Q: What does DD-RSH-CAM give for Si_O in corundum-type gallium(III) oxide (remark: this charge state isn't settled)?
A: The minimum Si–O interatomic distance in charge state +6 is 1.77 Å, the displacement of Si from the lattice site in charge state +6 is 2.05 Å, the minimum Si–O interatomic distance in charge state +4 is 1.74 Å, the displacement of Si from the lattice site in charge state +4 is 2.16 Å, the minimum Si–O interatomic distance in charge state +2 is 1.68 Å and the displacement of Si from the lattice site in charge state +2 is 1.25 Å.

Q: What does HSE give for a Si dangling bond (backed by two Si and one O) with P in place of the Si near the interface of HfO2/SiO2 on Si(001) (top interface SiO2/Si(001), no. 1, 0.6 Å on the Si side) (remark: one site in one model; not checked against measurements)?
A: The passivation reaction energy (negative if exothermic) exchanging atoms with black P and Si (Fermi level at mid-gap of Si) is -0.37 eV.

Task: estimate the harmonic transition-state theory on r2SCAN+rVV10//rev-vdW-DF2 result for the reaction Rh(acac)3* + H* → Rh(acac)2* + Hacac* on Al/Rh-terminated RhAl(110) (Hacac: acetylacetone (enol), acac: acetylacetonate) (remark: the same calculation in rev-vdW-DF2 missed its lab check on barriers; a lower path, on which other bonds change too, may exist; only an estimate, as no saddle converged).
Answer: log10 of the forward reaction rate per site in s⁻¹ at unit coverages and 200 °C 3.6, log10 of the forward reaction rate per site in s⁻¹ at unit coverages and 300 °C 5.3, log10 of the forward reaction rate per site in s⁻¹ at unit coverages and 400 °C 6.6 and log10 of the backward rate constant in site⁻¹ s⁻¹ at 300 °C and unit coverages -9.5

Task: estimate the HSE result for LuCu2 (#74) (crystal structure from r²SCAN, cell edges a, b, c in order of increasing length).
Answer: mean Fermi velocity vF 7.11 ×10⁵ m/s

Q: What does r2SCAN+rVV10 give for a C atom (in a molecule with no bond to the surface; bonded to 3 H and O) of intact adsorbed MeOH on hydroxylated α-Al2O3(0001), with 15.3 bridging OH per nm² (coverage 0.73 per nm²)?
A: The shortest C-H bond distance is 1.09 Å, the maximum C–H bond length is 1.10 Å, the internuclear distance of the carbon-oxygen bond is 1.42 Å and the vertical distance above the highest heavy atom of the adsorbate-free surface is 3.1 Å.

Q: What does r²SCAN give for an O atom (bonded to 1 In, 1 Ga and 2 Zn; to 1 In, 1 Ga and 1 Zn without the defect; 2.00 Å from the defect) at an O vacancy (charge +2; the missing O was bonded to 1 In, 1 Ga and 1 Zn; nearest metals In at 1.8 Å, Zn at 2.1 Å, Ga at 2.5 Å, Zn at 2.8 Å and Zn at 3.1 Å) in amorphous InGaZnO4 of low density (5.24 g/cm³) (remark: not checked against measurements; a learned potential made the glass; includes a lasting rearrangement of the glass; without the cell's charged background, about 0.2 eV higher per unit of positive charge; with the core hole its sign may differ)?
A: The O 1s XPS binding energy shift (initial-state approximation) referenced to the mean of all O sites in the defect-free film is 0.91 eV and the change in the atom's initial-state O 1s binding energy on introducing the defect is 0.74 eV.

Task: estimate the r2SCAN + SOC result for PdIn (Pm-3m) (remark: not checked against measurements).
Answer: Drude plasma frequency squared, (ħω_p,D)² 63.6 eV²

Task: estimate the transition-state theory on HSE06-D3(BJ)//r2SCAN+rVV10 result for 3-hexyne adsorbed on amorphous Ta2O5 surface with an OH density of 4.7 nm⁻² (A = 1.27 nm², P = 10 Pa) (remark: not checked against measurements; one patch of a glass that a learned potential made; the slab has a lower form).
Answer: log10 of the fractional coverage of physisorbed or chemisorbed intact molecules in equilibrium with the gas at 250 °C, not counting reactions -2.9

Q: What does PBE0-D3(BJ)//ωB97X-D3(BJ) give for the electron-induced dipolar dissociation of gaseous Sb(OH)3 into Sb(OH)2⁺ and OH⁻ (remark: not checked against measurements)?
A: The thermodynamic threshold energy at 0 K is 9.57 eV.

Task: estimate the PBE0-D3(BJ) result for the gas-phase reaction cyclo[CHCHCHCHCHCHCHCH] → cyclo[CCHCHCCHCHCHCH] + H2 (remark: not checked against measurements).
Answer: reaction enthalpy at 298 K 291.8 kJ mol⁻¹ and reaction entropy ΔS at T = 298 K and p = 1 bar 136 J/(mol K)

Q: What does r²SCAN give for a Zn atom (bonded to 4 O; 4.00 Å from the defect) at interstitial H (charge -1; as a hydroxyl; nearest metals Ga at 2.3 Å, In at 2.4 Å, In at 2.4 Å, Zn at 2.5 Å and Ga at 2.5 Å) in amorphous oxide with a metal composition of In:Ga:Zn = 2:2:1 (remark: not checked against measurements; a learned potential made the glass; it may ionize in a larger cell; metals trap two of the electrons, and in HSE06 such forms are almost never as stable as charge +1; without the cell's charged background, about 0.2 eV higher per unit of positive charge; with the core hole its sign may differ)?
A: The Zn 1s XPS binding energy shift (initial-state approximation) referenced to the mean of all Zn sites in the defect-free film is -0.43 eV and the change in the atom's initial-state Zn 1s binding energy on introducing the defect is -0.35 eV.

Q: What does rev-vdW-DF2 give for the reaction Al(CH3)3* → Al(CH3)2* + CH3* on Al/Ni-terminated NiAl(110) precovered with 7.5 CH3 per nm² (lateral cell area: 0.94 nm²) (remark: this method missed its lab check on clean surfaces' barriers; the barrier may be too high, as the path starts above the reactants' lowest state; the saddle has no imaginary mode on a rigid slab)?
A: The forward barrier Ea,fwd, referenced to the adsorbed reactant is 1.14 eV and the apparent activation barrier, referenced to the gas-phase reactant is 0.55 eV.